First-principles data

| formula | system | functional | remark | shortest Mn–N interatomic distance involving the solute [Å] | shortest Mn–Mo interatomic distance involving the solute [Å] | shortest Mn–Ti interatomic distance involving the solute [Å] | Mn solute charge from Bader analysis [e] | local magnetic moment of the Mn solute from Hirshfeld analysis [μ_B] | Mn solute Voronoi volume [Å³] |
|---|---|---|---|---|---|---|---|---|---|
| Mn at the Mo(110)/TiN(001) coincidence interface | most stable solute position, Γ = 1/0.84 atoms/nm², 12:10 interface supercell, twisted by 26.2°, TiN lattice strained -1.9% and -4.1% | r²SCAN | an idealized interface, with no sites tried inside the TiN | 2.06 | 2.64 | 2.77 | 0.24 | 3.39 | 16.7 |